Calculated properties

[r²SCAN+rVV10] (Y,Sc):ZrO₂, tetragonal P42/nmc, 6.25% Y plus 6.25% Sc cation-site substitution with compensating vacancies on 3.12% of O sites, fully relaxed Zr₂₈Y₂Sc₂O₆₂ supercell, one special quasi-random structure: effective CN of Y = 7.9, mean bond distance of Y to its bonded neighbours = 2.320 Å, effective CN of Zr = 6.9, mean bond distance of Zr to its bonded neighbours = 2.158 Å, effective CN of Sc = 6.3, mean bond distance of Sc to its bonded neighbours = 2.161 Å
[r²SCAN+rVV10] yttrium- and gallium-doped Pca2_1 Hf₀.₅Zr₀.₅O₂ with the two dopants on 3.12% and 3.12% of the cation sites respectively and 1.56% of the O sites vacant for charge compensation, fully relaxed Hf₁₅Zr₁₅YGaO₆₃ supercell, one special quasi-random structure: effective CN of Y = 6.8, mean bond distance of Y to its bonded neighbours = 2.262 Å, effective CN of Hf = 6.7, mean bond distance of Hf to its bonded neighbours = 2.132 Å, effective CN of Zr = 6.6, mean bond distance of Zr to its bonded neighbours = 2.140 Å
[r²SCAN+rVV10] HfO₂ in the antipolar Pbca phase with Y substituting on 6.25% of cation sites and O-site vacancies on 1.56% (compensating) plus 3.12% (uncompensated) of O sites, fully relaxed Hf₃₀Y₂O₆₁ supercell, one special quasi-random structure: effective CN of Y = 6.9, mean bond distance of Y to its bonded neighbours = 2.283 Å, effective CN of Hf = 6.4, mean bond distance of Hf to its bonded neighbours = 2.123 Å, effective CN of O = 3.4, mean bond distance of O to its bonded neighbours = 2.129 Å
[r²SCAN+rVV10] polar orthorhombic (Pca21) HfO2 with Y on 12.5% of the cation sites and Nb on 12.5% of the cation sites, stress-free, one quasi-random Hf24Y4Nb4O64 cell: effective CN of Y = 6.7, mean bond distance of Y to its bonded neighbours = 2.254 Å, effective CN of Hf = 6.7, mean bond distance of Hf to its bonded neighbours = 2.132 Å, effective CN of Nb = 6.3, mean bond distance of Nb to its bonded neighbours = 2.037 Å
[r²SCAN+rVV10] antipolar orthorhombic (Pbca) Hf0.5Zr0.5O2 with Y on 6.25% of the cation sites and compensating vacancies on 1.56% of the O sites, clamped to the polar phase's (111) plane at +1% biaxial strain, in its own lowest orientation, one quasi-random Hf15Zr15Y2O63 cell: effective CN of Y = 6.4, mean bond distance of Y to its bonded neighbours = 2.267 Å, effective CN of Hf = 6.8, mean bond distance of Hf to its bonded neighbours = 2.140 Å, effective CN of Zr = 6.7, mean bond distance of Zr to its bonded neighbours = 2.153 Å
[r²SCAN+rVV10] polar Pca2₁ Hf₀.₂₅Zr₀.₇₅O₂ containing Y on 12.5% of cation sites together with compensating O-site vacancies on 3.12% of O sites, fully relaxed Zr₂₁Hf₇Y₄O₆₂ supercell, one special quasi-random structure (remark: a more distorted form of the stress-free polar phase is lower): effective CN of Y = 6.6, mean bond distance of Y to its bonded neighbours = 2.266 Å, effective CN of Zr = 6.5, mean bond distance of Zr to its bonded neighbours = 2.141 Å, effective CN of Hf = 6.6, mean bond distance of Hf to its bonded neighbours = 2.128 Å
[r²SCAN+rVV10] tetragonal (P42/nmc) ZrO2 with Y on 9.38% of the cation sites and V on 9.38% of the cation sites, stress-free, one quasi-random Zr26Y3V3O64 cell: effective CN of Y = 7.5, mean bond distance of Y to its bonded neighbours = 2.304 Å, effective CN of Zr = 6.4, mean bond distance of Zr to its bonded neighbours = 2.140 Å, effective CN of V = 4.0, mean bond distance of V to its bonded neighbours = 1.753 Å
[r²SCAN+rVV10] polar orthorhombic HfO₂ (space group Pca2_1) with 12.5% of the cations replaced by Y and 12.5% by Ta, fully relaxed Hf₂₄Y₄Ta₄O₆₄ supercell, one special quasi-random structure: effective CN of Y = 6.7, mean bond distance of Y to its bonded neighbours = 2.254 Å, effective CN of Hf = 6.7, mean bond distance of Hf to its bonded neighbours = 2.133 Å, effective CN of Ta = 6.5, mean bond distance of Ta to its bonded neighbours = 2.040 Å
[r²SCAN+rVV10] polar orthorhombic (Pca21) ZrO2 with Y on 6.25% of the cation sites and Ta on 6.25% of the cation sites, stress-free, one quasi-random Zr28Y2Ta2O64 cell: effective CN of Y = 6.8, mean bond distance of Y to its bonded neighbours = 2.262 Å, effective CN of Zr = 6.7, mean bond distance of Zr to its bonded neighbours = 2.146 Å, effective CN of Ta = 6.5, mean bond distance of Ta to its bonded neighbours = 2.045 Å
[r²SCAN+rVV10] monoclinic (P21/c) ZrO2 with Y on 6.25% of the cation sites and Nb on 6.25% of the cation sites, stress-free, one quasi-random Zr28Y2Nb2O64 cell: effective CN of Y = 6.8, mean bond distance of Y to its bonded neighbours = 2.253 Å, effective CN of Zr = 6.7, mean bond distance of Zr to its bonded neighbours = 2.142 Å, effective CN of Nb = 6.4, mean bond distance of Nb to its bonded neighbours = 2.045 Å
[r²SCAN+rVV10] antipolar Pbca HfO₂ co-doped with 6.25% Y on the cation sublattice and 3.12% F on the anion sublattice, fully relaxed Hf₃₀Y₂O₆₂F₂ supercell, one special quasi-random structure: effective CN of Y = 7.0, mean bond distance of Y to its bonded neighbours = 2.248 Å, effective CN of Hf = 6.8, mean bond distance of Hf to its bonded neighbours = 2.135 Å, effective CN of O = 3.4, mean bond distance of O to its bonded neighbours = 2.136 Å
[r²SCAN+rVV10] antipolar Pbca polymorph of Hf₀.₅Zr₀.₅O₂ co-substituted with yttrium (6.25% of metal sites) and gallium (6.25% of metal sites) and compensated by oxygen vacancies (3.12% of oxygen sites), fully relaxed Hf₁₄Zr₁₄Y₂Ga₂O₆₂ supercell, one special quasi-random structure: effective CN of Y = 6.8, mean bond distance of Y to its bonded neighbours = 2.285 Å, effective CN of Hf = 6.7, mean bond distance of Hf to its bonded neighbours = 2.129 Å, effective CN of Zr = 6.5, mean bond distance of Zr to its bonded neighbours = 2.134 Å
[r²SCAN+rVV10] antipolar orthorhombic (Pbca) Hf0.5Zr0.5O2 with Y on 12.5% of the cation sites and Nb on 12.5% of the cation sites, stress-free, one quasi-random Hf12Zr12Y4Nb4O64 cell: effective CN of Y = 6.8, mean bond distance of Y to its bonded neighbours = 2.257 Å, effective CN of Hf = 6.8, mean bond distance of Hf to its bonded neighbours = 2.137 Å, effective CN of Zr = 6.8, mean bond distance of Zr to its bonded neighbours = 2.148 Å
[r²SCAN+rVV10] antipolar orthorhombic (Pbca) ZrO2 with Y on 6.25% of the cation sites and F on 3.12% of the anion sites, stress-free, one quasi-random Zr30Y2O62F2 cell: effective CN of Y = 7.0, mean bond distance of Y to its bonded neighbours = 2.253 Å, effective CN of Zr = 6.8, mean bond distance of Zr to its bonded neighbours = 2.150 Å, effective CN of O = 3.4, mean bond distance of O to its bonded neighbours = 2.151 Å
[r²SCAN+rVV10] polar orthorhombic (Pca21) Hf0.5Zr0.5O2 with Y on 6.25% of the cation sites and Ta on 6.25% of the cation sites, (001) film at 0% biaxial strain, one quasi-random Hf14Zr14Y2Ta2O64 cell: effective CN of Y = 6.8, mean bond distance of Y to its bonded neighbours = 2.259 Å, effective CN of Hf = 6.7, mean bond distance of Hf to its bonded neighbours = 2.132 Å, effective CN of Zr = 6.7, mean bond distance of Zr to its bonded neighbours = 2.146 Å
[r²SCAN+rVV10] monoclinic (P21/c) Hf0.5Zr0.5O2 with Y on 3.12% of the cation sites, Sc on 3.12% of the cation sites and compensating vacancies on 1.56% of the O sites, stress-free, one quasi-random Hf15Zr15YScO63 cell: effective CN of Y = 6.7, mean bond distance of Y to its bonded neighbours = 2.251 Å, effective CN of Hf = 6.7, mean bond distance of Hf to its bonded neighbours = 2.127 Å, effective CN of Zr = 6.6, mean bond distance of Zr to its bonded neighbours = 2.138 Å
[r²SCAN+rVV10] tetragonal (P42/nmc) ZrO2 with Y on 6.25% of the cation sites, Ga on 6.25% of the cation sites and compensating vacancies on 3.12% of the O sites, stress-free, one quasi-random Zr28Y2Ga2O62 cell: effective CN of Y = 7.8, mean bond distance of Y to its bonded neighbours = 2.324 Å, effective CN of Zr = 6.7, mean bond distance of Zr to its bonded neighbours = 2.149 Å, effective CN of Ga = 4.1, mean bond distance of Ga to its bonded neighbours = 1.894 Å
[r²SCAN+rVV10] tetragonal (P42/nmc) Hf0.5Zr0.5O2 with Y on 12.5% of the cation sites and compensating vacancies on 3.12% of the O sites, clamped to the polar phase's (111) plane at +2% biaxial strain, in its own lowest orientation, one quasi-random Hf14Zr14Y4O62 cell (remark: the tetragonal cell is distorted, and is tetragonal only on average): effective CN of Y = 7.6, mean bond distance of Y to its bonded neighbours = 2.338 Å, effective CN of Hf = 6.5, mean bond distance of Hf to its bonded neighbours = 2.133 Å, effective CN of Zr = 6.6, mean bond distance of Zr to its bonded neighbours = 2.157 Å
[r²SCAN+rVV10] perovskite CaTiO₃ supercell of 8 formula units with 2 Ti replaced by Y and 1 O removed, relaxed to zero stress, lowest-energy configuration sampled, SG P1 (remark: not checked against measurements): effective coordination number (ECN) of yttrium = 5.8, maximum yttrium offset with respect to its site in the ideal structure = 0.25 Å, average Ti–ligand bond length = 1.910 Å, min. Ti bond length = 1.823 Å, effective coordination number (ECN) of titanium = 4.9, maximum titanium offset with respect to its site in the ideal structure = 0.31 Å
[r²SCAN+rVV10] monoclinic (P21/c) ZrO2 with Y on 12.5% of the cation sites and compensating vacancies on 3.12% of the O sites, with the dopants clustered on neighbouring sites, no external stress, supercell composition Zr₂₈Y₄O₆₂: effective CN of Y = 6.1, mean bond distance of Y to its bonded neighbours = 2.235 Å, effective CN of Zr = 6.5, mean bond distance of Zr to its bonded neighbours = 2.139 Å, effective CN of O = 3.4, mean bond distance of O to its bonded neighbours = 2.149 Å
[r²SCAN+rVV10] antipolar orthorhombic (Pbca) ZrO2 with Y on 3.12% of the cation sites, Ga on 3.12% of the cation sites and compensating vacancies on 1.56% of the O sites, stress-free, one quasi-random Zr30YGaO63 cell: effective CN of Y = 6.9, mean bond distance of Y to its bonded neighbours = 2.276 Å, effective CN of Zr = 6.7, mean bond distance of Zr to its bonded neighbours = 2.146 Å, effective CN of Ga = 4.9, mean bond distance of Ga to its bonded neighbours = 1.967 Å
[r²SCAN+rVV10] monoclinic (P21/c) HfO2 with Y on 12.5% of the cation sites and compensating vacancies on 3.12% of the O sites, with the dopants clustered on neighbouring sites, no external stress, supercell composition Hf₂₈Y₄O₆₂: effective CN of Y = 6.1, mean bond distance of Y to its bonded neighbours = 2.229 Å, effective CN of Hf = 6.6, mean bond distance of Hf to its bonded neighbours = 2.124 Å, effective CN of O = 3.4, mean bond distance of O to its bonded neighbours = 2.134 Å
[r²SCAN+rVV10] (Y,Gd):HfO₂, tetragonal P42/nmc, 6.25% Y plus 6.25% Gd cation-site substitution with compensating vacancies on 3.12% of O sites, fully relaxed Hf₂₈Y₂Gd₂O₆₂ supercell, one special quasi-random structure (remark: the tetragonal cell is distorted, and is tetragonal only on average): effective CN of Y = 7.5, mean bond distance of Y to its bonded neighbours = 2.303 Å, effective CN of Hf = 6.7, mean bond distance of Hf to its bonded neighbours = 2.135 Å, effective CN of Gd = 7.9, mean bond distance of Gd to its bonded neighbours = 2.382 Å
[r²SCAN+rVV10] lanthanum- and yttrium-doped Pca2_1 Hf₀.₅Zr₀.₅O₂ with the two dopants on 3.12% and 3.12% of the cation sites respectively and 1.56% of the O sites vacant for charge compensation, fully relaxed Hf₁₅Zr₁₅LaYO₆₃ supercell, one special quasi-random structure: effective CN of Y = 6.8, mean bond distance of Y to its bonded neighbours = 2.268 Å, effective CN of O = 3.4, mean bond distance of O to its bonded neighbours = 2.141 Å
[r²SCAN+rVV10] HfO₂ in the tetragonal P42/nmc phase with 6.25% yttrium and 6.25% tantalum substitution on the cation sublattice, fully relaxed Hf₂₈Y₂Ta₂O₆₄ supercell, one special quasi-random structure (remark: the tetragonal cell is distorted, and is tetragonal only on average): effective CN of Y = 7.7, mean bond distance of Y to its bonded neighbours = 2.309 Å, effective CN of Hf = 6.6, mean bond distance of Hf to its bonded neighbours = 2.134 Å, effective CN of Ta = 5.3, mean bond distance of Ta to its bonded neighbours = 1.974 Å
[r²SCAN+rVV10] P21/c ZrO₂ co-doped with 12.5% Y on the cation sublattice and 6.25% F on the anion sublattice, fully relaxed Zr₂₈Y₄O₆₀F₄ supercell, one special quasi-random structure: effective CN of Y = 6.8, mean bond distance of Y to its bonded neighbours = 2.255 Å, effective CN of Zr = 6.7, mean bond distance of Zr to its bonded neighbours = 2.143 Å, effective CN of O = 3.4, mean bond distance of O to its bonded neighbours = 2.151 Å
[r²SCAN+rVV10] tetragonal (P42/nmc) ZrO2 with Y on 12.5% of the cation sites and Ta on 12.5% of the cation sites, stress-free, one quasi-random Zr24Y4Ta4O64 cell: effective CN of Y = 7.8, mean bond distance of Y to its bonded neighbours = 2.314 Å, effective CN of Zr = 6.8, mean bond distance of Zr to its bonded neighbours = 2.157 Å, effective CN of Ta = 4.8, mean bond distance of Ta to its bonded neighbours = 1.947 Å
[r²SCAN+rVV10] rutile-structured TiO₂ with 2 yttrium substituted for titanium and 1 missing oxygen atom per 8 formula units, most stable configuration found, (110)-oriented film coherently strained on IrO₂, Cm symmetry (remark: not checked against measurements; the rutile cell is partly reconstructed; for one orientation of the dopants): effective coordination number (ECN) of yttrium = 6.1, maximum yttrium offset with respect to its site in the ideal structure = 0.34 Å, maximum oxygen offset with respect to its site in the ideal structure = 0.51 Å
[r²SCAN+rVV10] ZrO₂ in the tetragonal P42/nmc phase with 3.12% yttrium and 3.12% niobium substitution on the cation sublattice, fully relaxed Zr₃₀YNbO₆₄ supercell, one special quasi-random structure: effective CN of Y = 7.7, mean bond distance of Y to its bonded neighbours = 2.298 Å, effective CN of Zr = 6.7, mean bond distance of Zr to its bonded neighbours = 2.155 Å, effective CN of Nb = 4.2, mean bond distance of Nb to its bonded neighbours = 1.919 Å
[r²SCAN+rVV10] yttrium- and cerium-doped Pca2_1 ZrO₂ with the two dopants on 6.25% and 3.12% of the cation sites respectively and 1.56% of the O sites vacant for charge compensation, fully relaxed Zr₂₉Y₂CeO₆₃ supercell, one special quasi-random structure: effective CN of Y = 6.8, mean bond distance of Y to its bonded neighbours = 2.282 Å, effective CN of Zr = 6.6, mean bond distance of Zr to its bonded neighbours = 2.144 Å, effective CN of Ce = 6.5, mean bond distance of Ce to its bonded neighbours = 2.270 Å
[r²SCAN+rVV10] Hf₀.₅Zr₀.₅O₂:Y,Ge (P21/c monoclinic), Y on 6.25% and Ge on 3.12% of cation sites, compensating vacancies on 1.56% of O sites, fully relaxed Zr₁₅Hf₁₄Y₂GeO₆₃ supercell, one special quasi-random structure: effective CN of Y = 6.6, mean bond distance of Y to its bonded neighbours = 2.256 Å, effective CN of Hf = 6.6, mean bond distance of Hf to its bonded neighbours = 2.122 Å, effective CN of Zr = 6.6, mean bond distance of Zr to its bonded neighbours = 2.138 Å
[r²SCAN+rVV10] perovskite CaTiO3 with 3 Y for Ca and 3 Al for Ti in 8 formula units, one quasi-random cell, stress-free, space group P1 (remark: not checked against measurements): effective coordination number (ECN) of yttrium = 7.6, maximum yttrium offset with respect to its site in the ideal structure = 0.36 Å, average Ti–ligand bond length = 1.946 Å, min. Ti bond length = 1.895 Å, effective coordination number (ECN) of titanium = 5.9, maximum titanium offset with respect to its site in the ideal structure = 0.06 Å